PBEsol (partly with r²SCAN force constants) + T-matrix and Boltzmann transport predicts that Mn at a substitutional site in diamond (C) (charge +1, 2 unpaired electrons, no free-carrier scattering, 1e20 defects/cm³) (remark: the same calculation in r2SCAN missed its lab check on dopants that give free carriers; leaves out scattering by the defect's spin or reorientation; from a small supercell, whose images affect the defect strongly) has a 200 K lattice thermal conductivity of 930 W/(m K), a 400 K lattice thermal conductivity of 497 W/(m K) and a 600 K lattice thermal conductivity of 424 W/(m K).
HSE06 (partly with r²SCAN force constants) + T-matrix and Boltzmann transport predicts that a Be-on-C substitution in 3C-SiC (neutral, 2 unpaired electrons, 1e20 defects/cm³) (remark: the same calculation in r2SCAN missed its lab check; leaves out scattering by the defect's spin or reorientation; may not be converged in the phonon mesh; from a small supercell, whose images affect the defect strongly) has a 200 K lattice thermal conductivity of 234 W/(m K), a 400 K lattice thermal conductivity of 145 W/(m K) and a 600 K lattice thermal conductivity of 108 W/(m K).
HSE06 (partly with r²SCAN force constants) + T-matrix and Boltzmann transport predicts that a C-on-P substitution in zinc-blende InP (F-43m) (charge -1, no free-carrier scattering, 1e20 defects/cm³) (remark: the same calculation in r2SCAN missed its lab check on dopants that give free carriers; the defect's scattering is probably a little low) has a 200 K lattice thermal conductivity of 67.8 W/(m K), a 400 K lattice thermal conductivity of 34.1 W/(m K) and a 600 K lattice thermal conductivity of 22.0 W/(m K).
r²SCAN + T-matrix and Boltzmann transport predicts that a Cl-on-O substitution in beta-Ga2O3 (C2/m) (threefold (two octahedral Ga neighbors) O site, charge +1, no free-carrier scattering, 1e20 defects/cm³, averaged over directions) (remark: this method missed its lab check on dopants that give free carriers; the defect's scattering is probably a little low) has a 200 K lattice thermal conductivity of 26.6 W/(m K), a 400 K lattice thermal conductivity of 12.3 W/(m K) and a 600 K lattice thermal conductivity of 8.16 W/(m K).
HSE06 (partly with r²SCAN force constants) + T-matrix and Boltzmann transport predicts that a C-on-B substitution in zinc-blende BN (charge +1, no free-carrier scattering, 1e20 defects/cm³) (remark: the same calculation in r2SCAN missed its lab check on dopants that give free carriers; the defect's scattering is probably a little low) has a 200 K lattice thermal conductivity of 1720 W/(m K), a 400 K lattice thermal conductivity of 624 W/(m K) and a 600 K lattice thermal conductivity of 442 W/(m K).
HSE06 (partly with r²SCAN force constants) + T-matrix and Boltzmann transport predicts that interstitial H in wurtzite AlN (P63mc) (charge -1, no free-carrier scattering, 1e20 defects/cm³, averaged over directions) (remark: the same calculation in r2SCAN missed its lab check on dopants that give free carriers; the defect's scattering is probably a little low) has a 200 K lattice thermal conductivity of 465 W/(m K), a 400 K lattice thermal conductivity of 183 W/(m K) and a 600 K lattice thermal conductivity of 115 W/(m K).
r²SCAN + T-matrix and Boltzmann transport gives a Zr-on-Al substitution in cubic AlAs (charge +1, no free-carrier scattering, 1e20 defects/cm³) (remark: this method missed its lab check on dopants that give free carriers; the defect's scattering is probably a little low) a 200 K lattice thermal conductivity of 44.4 W/(m K), a 400 K lattice thermal conductivity of 26.7 W/(m K) and a 600 K lattice thermal conductivity of 19.5 W/(m K).
r²SCAN + T-matrix and Boltzmann transport gives a H-on-Sb substitution in zinc-blende AlSb (charge -2, H relaxed off the site, like an interstitial beside a vacancy, no free-carrier scattering, 1e20 defects/cm³) (remark: this method missed its lab check on dopants that give free carriers; the defect's scattering is probably a little low; rough, as an atom is too loosely held to be harmonic) a 200 K lattice thermal conductivity of 9.79 W/(m K), a 400 K lattice thermal conductivity of 7.33 W/(m K) and a 600 K lattice thermal conductivity of 5.99 W/(m K).
r²SCAN + T-matrix and Boltzmann transport predicts that a C-on-B substitution in zinc-blende BP (F-43m) (neutral, 1 unpaired electron, 1e20 defects/cm³) (remark: this method missed its lab check; leaves out scattering by the defect's spin or reorientation; sensitive to a small gap between the defect's levels) has a 200 K lattice thermal conductivity of 730 W/(m K), a 400 K lattice thermal conductivity of 280 W/(m K) and a 600 K lattice thermal conductivity of 174 W/(m K).
HSE06 (partly with r²SCAN force constants) + T-matrix and Boltzmann transport gives a B-on-Sn substitution in rutile SnO2 (charge -1, B relaxed off the site, like an interstitial beside a vacancy, no free-carrier scattering, 1e20 defects/cm³, averaged over directions) (remark: the same calculation in r2SCAN missed its lab check on dopants that give free carriers; the defect's scattering is probably a little low) a 200 K lattice thermal conductivity of 38.2 W/(m K), a 400 K lattice thermal conductivity of 21.8 W/(m K) and a 600 K lattice thermal conductivity of 15.5 W/(m K).
HSE06 (partly with r²SCAN force constants) + T-matrix and Boltzmann transport gives a Cr-on-B substitution in c-BAs (charge +1, 2 unpaired electrons, no free-carrier scattering, 1e20 defects/cm³) (remark: the same calculation in r2SCAN missed its lab check on dopants that give free carriers; leaves out scattering by the defect's spin or reorientation; from a small supercell, whose images affect the defect strongly) a 200 K lattice thermal conductivity of 159 W/(m K), a 400 K lattice thermal conductivity of 107 W/(m K) and a 600 K lattice thermal conductivity of 88.0 W/(m K).
r²SCAN + T-matrix and Boltzmann transport predicts that a vacancy on Ga's site in ZnInGaO4 (R3m) (ordered model, charge -3, no free-carrier scattering, 1e20 defects/cm³, averaged over directions) (remark: this method missed its lab check on dopants that give free carriers; the defect's scattering is probably a little low; the real, disordered material conducts heat much less well; a lower structure may have been missed; this charge state may not be the stable one) has a 200 K lattice thermal conductivity of 25.8 W/(m K), a 400 K lattice thermal conductivity of 13.0 W/(m K) and a 600 K lattice thermal conductivity of 8.91 W/(m K).